Computed values

formula & functional & distance to the nearest P atom (at the easiest hop's saddle) [Å] & height above the clean surface's outermost atom (at the easiest hop's saddle) [Å] & Bader charge (at the easiest hop's saddle) [e] & magnitude of its Hirshfeld spin moment (at the easiest hop's saddle) [μB] \\
\hline
single Zn adatom on clean InP(110) & r²SCAN+rVV10 & 2.52 & 0.63 & 0.11 & 0.00 \\